First-principles data

| crystal | space group | system | method | result |
|---|---|---|---|---|
| Cr2Se3 | P-31c | at 300 K | r2SCAN | 50% thermal conductivity accumulation frequency at 100 nm grain size 65 cm-1; 90% thermal conductivity accumulation frequency at 100 nm grain size 126 cm-1 |
| Ba₄Hf₃S₁₀ | I4/mmm, No. 139 | - | HSE06 + SOC | intrinsic carrier density at 900 K 2e+16 cm⁻³ |